Ti5Nb3 [P4/mmm] by r2SCAN -> shear modulus μ 20 GPa, elastic modulus 56 GPa